DFT results

According to DFT (r2SCAN), a (021) slab of La8Sc7VO24 (P-1) has an E_vac − E_VBM of 3.60 eV.